Simulation summary

Formula & Space group & Method & Result \\
\hline
Mg2IrGe2 & P4/mbm & DFT (r2SCAN) & ρλ figure of merit along the worst transport axis 36.3 ×10⁻¹⁶ Ω m² \\
rhombohedral PbZr(BO$_{3}$)$_{2}$ & R$\bar{3}$c, rhombohedral & DFT (r2SCAN) & theoretical min. direct gap (incl. SOC) 4.11 eV \\